DFT results

Compound; Symmetry; Case; Theory; Remark; Result
C2SiTa; R3m; neutral Ta vacancy, 28-atom cell; optB88-vdW; -; density of states within about 0.4 eV of the Fermi level 0.254 states/eV per atom
ordered W0.5Mo0.5Se0.25Te1.75; Pm; neutral Te vacancy (site 6 of 7), 24-atom cell; PBE+D3(BJ); -; "mean outward shift of the defect site's first shell of neighbours 0.114 Å; largest shift of a host atom 0.145 Å"
AlCu; R-3m; (11-20) slab, 4.2 Å film; vdW-DF; -; density of states within about 0.2 eV of the Fermi level 0.599 states/eV per atom
ScGaS3; -; neutral Sc vacancy in a sheet, 35-atom cell; PBE; doubtful: the moment doesn't fit the electron count, so bands are partly filled on this k-mesh; "net spin moment of the cell 2.556 μB; largest spin moment on one atom 0.359 μB"